| formula | space group | theory | longitudinal speed of sound in a polycrystal [km/s] | transverse speed of sound in a polycrystal [km/s] | elastic Debye temperature [K] |
|---|---|---|---|---|---|
| ScNi4Ag | F-43m | GGA-PBEsol | 5.855 | 3.199 | 455.3 |
| Mn2FeSn | P4/mmm | GGA-PBEsol | 5.662 | 3.149 | 441.3 |
| ordered In₀.₅Al₀.₅As₀.₂₅Sb₀.₇₅ | Pmm2 | DFT-LDA | 4.235 | 2.345 | 252.2 |
| titanium gold nitride Ti₃AuN | Pm3̄m | PET-OMat-S (machine-learned potential) | 5.829 | 3.074 | 422.9 |